Computed values

hexagonal Ga2AlN3 (P6_3mc); DFT (PBEsol); E_form -0.90 eV per atom
hexagonal Al2NP (P-6m2); DFT (PBEsol) (remark: doubtful: it includes the strain energy of another functional's geometry); E_form 0.05 eV per atom
trigonal ordered Mg0.5Zn0.5O (P3m1); revPBE; E_form -1.98 eV per atom
ZnGeN2 (P3m1); revPBE; E_form 0.15 eV per atom
orthorhombic Ca8MnGe2O14 (Imm2); PBE+U; E_form -2.95 eV per atom
Mg3Zn4O7 (Cm), Cm order with 43% unlike pairs; LAK (remark: doubtful: it includes the strain energy of another functional's geometry); E_form -2.27 eV per atom
cubic ordered Ba0.5Sr0.5ZrO3 (Fm-3m); DFT (PBEsol); E_form -3.35 eV per atom
Hf3Ti5N8 (P4mm); BLYP (remark: doubtful: it includes the strain energy of another functional's geometry); E_form -1.64 eV per atom
orthorhombic LiAgF2 (Pmn2_1); PET-MAD-S 1.6+D3(BJ) (machine-learned potential); E_form -2.13 eV per atom
triclinic ordered Mg0.5Zn0.5S0.75Se0.25 (P1), P1 ordered phase, 67% dissimilar pairs; PET-OMat-S (machine-learned potential); E_form -1.07 eV per atom
trigonal TaHfC (P3m1); DFT (PBE); E_form -0.62 eV per atom
Mg2CdPb (F-43m); LAK; E_form 0.13 eV per atom
rhombohedral Fe2Pt (R32); vdW-DF; E_form -0.09 eV per atom
cubic W6PtAl (Pm-3); PET-OMAD-S (machine-learned potential); E_form -0.07 eV per atom
HgPbF6 (P4/mmm); r2SCAN+D3(BJ); E_form -1.78 eV per atom
LiC (P63/mmc); DFT (PBEsol); E_form 2.13 eV per atom; vs experiment: Li2C2 (orthorhombic, Immm): formation enthalpy -59.5 kJ/mol (298.15 K)